Q: What does HSE06-D3(BJ)//r²SCAN+rVV10 give for the reaction SiCl2(g) → SiCl2* (addition to dangling bonds; the Si atom bridges the two sites) at the two atoms of one dimer (bare Ge and bare Ge) on Ge(001)-(2×1) with all other surface sites capped by Cl (in-plane supercell area 2.56 nm²) (remark: not checked against measurements)?
A: The reaction energy relative to the separated reactants is -2.20 eV.

Task: estimate the RPBE result for Mn on Co's site at the basal ⟨a⟩ edge dislocation in Co in P63/mmc (Burgers vector 1/3⟨11-20⟩, line along ⟨1-100⟩, glide plane (0001), one defect per 8.7 Å of line).
Answer: shortest interatomic distance to Mn in the bulk crystal 2.51 Å and Lowdin charge of Mn, bulk 0.36 e

Task: estimate the ωB97M-V//r²SCAN+rVV10 result for the reaction O-H* + ZrCp(NMe2)3 → O-Zr(C5H5)(NMe2)2* + HNMe2 (first ligand exchange) on hydroxylated m-ZrO2(-111) with 4.5 bridging OH groups per nm² (in-plane supercell area 1.33 nm²) (remark: not checked against measurements).
Answer: reaction energy from separated reactants to separated products -2.47 eV, ΔE_rxn from the separated reactants to the separated products, at the most favourable site found -3.09 eV, reaction energy excluding product desorption (separated reactants to adsorbed products) -2.75 eV and energy of desorption of the gaseous product 0.28 eV

Task: estimate the harmonic transition-state theory on RPBE//rev-vdW-DF2 result for the Cl-elimination step SiCl3N(C(CH3)(NCH3))(CH3)(ad) → SiCl2N(C(CH3)(NCH3))(CH3)(ad) + Cl(ad) on the Ru/Si termination of CsCl-structure RuSi(110).
Answer: log10 k_b (s⁻¹ per site, unit coverages) at 300 °C -6.0 and log10 of the reaction probability per incident gas molecule at 300 °C -25.7

Task: estimate the r²SCAN+rVV10 result for the reaction O-H* + HfCl4 → O-HfCl3* + HCl at a full inhibitor layer of acetic acid (bound by AcOH + OH* → C2H3O2* + H2O; 4.1 per nm²), less one molecule per cell, on amorphous TiO2 with 4.1 OH per nm² (1.46 nm² cell) (remark: not checked against measurements; one patch of a glass that a learned potential made).
Answer: E_TS relative to the separated reactants -0.62 eV, E_TS − E_IS, with the adsorbed state as initial state (IS) 0.57 eV, transition-state energy difference between the inhibited and uninhibited surfaces (inhibited − uninhibited, each at its best site) 0.85 eV, adsorbed-product state energy with respect to the isolated reactants -0.72 eV and reaction energy from the separated reactants to the separated products -0.40 eV

Q: What does rev-vdW-DF2//r²SCAN+rVV10 give for an inhibitor layer of bis(dimethylamino)dimethylsilane (bound by SiMe2(NMe2)2 + H* → SiC4H12N* + C2H7N) on β-Si3N4(0001) surface terminated with 6.0 OH nm⁻² and 6.0 NH nm⁻² (in-plane cell area 1.50 nm²) (remark: r2SCAN+rVV10 missed its lab check on layers' densities and losses; the slab has a lower form)?
A: The reaction energy per newly adsorbed molecule as the surface density rises from 0 to 0.7 molecules/nm² is -1.08 eV, the reaction energy per newly adsorbed molecule as the surface density rises from 0.7 to 1.3 molecules/nm² is -1.01 eV, the reaction energy per newly adsorbed molecule as the surface density rises from 1.3 to 2 molecules/nm² is -1.03 eV and the reaction energy per newly adsorbed molecule as the surface density rises from 2 to 2.7 molecules/nm² is 0.40 eV.

Q: What does HSE give for N on O's site in amorphous Ga-Zn oxide (Ga:Zn = 5:1) (at an O site originally bonded to Ga at 1.87 Å, Ga at 1.93 Å, Ga at 1.95 Å) (remark: a learned potential made the glass; not checked against measurements, and a related check on crystals missed; a single hole may be bound too weakly; one site in one model)?
A: The (+1/0) CTL below the CBM is 1.39 eV, the (0/−1) CTL below the CBM is 1.41 eV, the (+1/0) CTL above the VBM is 1.95 eV and the (0/−1) CTL above the VBM is 1.94 eV.

Q: What does r²SCAN with semicore states give for an O atom (bonded to 2 In and 2 Ga at 1.86 to 2.49 Å) in amorphous In-Ga-O with In:Ga = 2:1 (quenched structure 1, no defects) (remark: such values missed their lab check; a learned potential made the glass; the sign means little, as η is near 1)?
A: The ¹⁷O quadrupolar coupling constant C_Q is 4.06 MHz.